Simulation summary

PET-OMAD-S (machine-learned potential) gives Hg3La2Sr in No. 123 a c44 of 23.89 GPa, a Poisson's ratio (Voigt–Reuss–Hill average) of 0.352, a polycrystalline longitudinal elastic wave velocity v_l of 2.700 km s⁻¹, a polycrystalline transverse sound velocity of 1.291 km s⁻¹ and a Debye temperature from elastic constants of 141.0 K.

r2SCAN predicts that Mg3NiPd2 in P4/mmm has a V/N of 15 Å^3/atom.

r2SCAN gives BiHf2Sb2Sn in No. 8 a theoretical density of 10.47 g cm⁻³, an average nearest-neighbour interatomic distance of 2.994 Å, a lattice parameter a of 8.211 Å, a unit cell dimension b of 8.209 Å, a unit-cell edge length c of 9.649 Å and a lattice angle β of the conventional cell of 115.2 deg.

r2SCAN predicts that NbO4Y in No. 141 has a low-frequency dielectric constant of 13.

TM predicts that Au5Cu in P-62m (on the lattice of Au5Ag) has a DOS near E_F (about ±0.2 eV) of 0.310 states/eV per atom.

TASK gives Cd4S2SeTe in No. 121 an average electron effective mass of 0.17 m_0.

PBEsol gives Al3AsGaN2P in No. 8 a V/N of 15 Å^3/atom.

PET-OMat-S (machine-learned potential) gives S6SeTeZn8 in No. 160 a bulk elastic modulus of 62 GPa.